Within r2SCAN+rVV10, the reaction Sn-O + H2 → Sn-H + H-O of one molecule with one Sn-O bond in ZnSnO3 with an amorphous structure (at one 2.09 Å bond picked as typical, with the attacked Sn bonded to 6 O, and the leaving O to 2 Sn and 1 Zn at angles of 98° and 108° to the bond, in the product) (remark: a learned potential made the glass; other bonds change too; reducing the cations instead may be far more favourable) is found to have a distance between the attacked Sn and the leaving O of 3.00 angstrom, a d(Sn–H) between the attacked atom and the attacking atom from the molecule of 1.71 angstrom, a distance of the transferred hydrogen from the incoming molecule's attacking hydrogen of 1.19 angstrom and an O···H distance (leaving atom to transferred atom) of 0.99 angstrom. The reaction Sn-O + H2 → Sn-H + H-O of one molecule with one Sn-O bond in amorphous SnO2 (at one 2.03 Å bond picked as typical, with the attacked Sn bonded to 6 O, and the leaving O to 3 Sn at angles of 107° and 127° to the bond, in the product) was studied in r2SCAN+rVV10 (remark: a learned potential made the glass; other bonds change too; reducing the cations instead may be far more favourable; the attacked bond doesn't fully break), where its distance between the attacked Sn and the leaving O equals 2.33 angstrom, its d(Sn–H) between the attacked atom and the attacking atom from the molecule equals 1.79 angstrom, its distance of the transferred hydrogen from the incoming molecule's attacking hydrogen equals 2.45 angstrom and its O···H distance (leaving atom to transferred atom) equals 0.98 angstrom.